Calculated properties

PdCl⁻ formation by electron attachment to gas-phase PdCl₂ with loss of a neutral chlorine atom by PBE0-D3(BJ)//ωB97X-D3(BJ) (remark: not checked against measurements) -> thermochemical threshold at 0 K 0.48 eV